DFT results

Q: What does PET-OMat-S (machine-learned potential) give for Ge substituting for P (6-fold site) in SrHfP2 (R3m) (1 in 14)?
A: The substitution energy E_sub is 1.96 eV.

Task: estimate the LDA result for AgBaSb (P-6m2).
Answer: computed E_gap (HOMO-LUMO) 0.069 eV

Q: What does LDA give for a neutral S-on-As antisite defect in keutschite (Cu2AgAsS4) (40-site supercell)?
A: The cell spin magnetic moment is 0.917 μB and the largest local spin magnetic moment μ_spin is 0.121 μB.

Task: estimate the r2SCAN+SOC result for CaMgIn (P4/nmm).
Answer: electronic density of states near the Fermi level (within about 0.4 eV) 0.469 states/eV per atom

Task: estimate the rev-vdW-DF2 result for NbTaSe8ICl (P1).
Answer: atomic volume 25.5 Å3/atom

Q: What does HSE06 give for O-site N (site 2 of 4) in MnBa2O3 (C2/c) (1 in every 12 substituted) (remark: not the ground state)?
A: The computed maximum gap around the Fermi energy is 1.828 eV, the computed E_gap (HOMO-LUMO) is 1.828 eV, the cell spin magnetic moment is 19 μB and the largest local spin magnetic moment μ_spin is 4.120 μB.

Task: estimate the r²SCAN result for Ge10SnSi3C2 (Cm).
Answer: avg. NN distance (Si) 2.014 Å and avg. NN distance (Sn) 2.241 Å

Q: What does r²SCAN give for Ga8As3Sb5 (P1)?
A: The unit-cell parameter a is 4.219 Å, the lattice constant b is 7.306 Å and the lattice constant c is 13.98 Å.

Q: What does r²SCAN give for Pt-site Ni in PdPt6La2B (R-3m) (1 in every 24 substituted)?
A: The electronic density of states near the Fermi level (within about 0.4 eV) is 0.483 states/eV per atom.

Q: What does LDA give for GaHg2AgS4 (I-42m) (remark: doubtful: it includes the strain energy of another functional's geometry)?
A: The ΔE_f is -0.41 eV/atom.

Q: What does LAK give for a neutral Al-on-Ru antisite defect (14-fold site) in Al4PtRu3 (R-3m) (32-site supercell)?
A: The electronic density of states near the Fermi level (within about 0.4 eV) is 0.215 states/eV per atom.

Q: What does r²SCAN give for Y4SiSe3 (I4/mmm)?
A: The ΔE_f is -1.85 eV/atom.

Q: What does r²SCAN give for AlNi2Pt3 (Cmmm) (remark: doubtful)?
A: The ΔE_f is -0.49 eV/atom.

Task: estimate the LDA result for the ZnCd2S2Te (11-20) surface (P3m1) (film thickness 8.3 Å).
Answer: computed lowest direct bandgap 1.438 eV

Q: What does PBEsol+DMFT give for Ir4Fe5 (I4/mmm) (remark: not the ground state)?
A: The computed band gap is 0.00 eV.

Task: estimate the PBEsol result for a (010)-oriented film of ZrCaO3 (approximately 10 Å thick, indexed in the ordered unit cell, with Zn on the outermost Ca sites).
Answer: mean nearest-neighbour (NN) spacing 2.054 Å, separation of the outermost nuclei along the surface normal 8.187 Å and minimum distance d_min from a substitution site to any atom in the rest of the slab 1.983 Å